Computed values

At the HSE06 on r2SCAN geometries level, an O atom (bonded to 1 In, 1 Ga and 2 Zn; 2.83 Å from the defect) at an O vacancy holding two H (charge +2; as one H on metal and a hydroxyl; the missing O was bonded to 3 In and 1 Zn; nearest metals In at 2.1 Å, In at 2.1 Å, In at 2.6 Å, Zn at 2.7 Å and Ga at 3.2 Å) in amorphous InGaZnO4 (cooled at 3 K/ps) (remark: such values missed their lab check; a learned potential made the glass) shows a C_Q (e²qQ/h) of ¹⁷O of 2.47 MHz.